Calculated properties

compound & symmetry & functional & remark & near-Fermi-level density of states (DOS, window half-width ≈ 0.4 eV) [states/eV per atom] \\
\hline
FeZnSSe & Cm & vdW-DF-cx & doubtful & 0.720 \\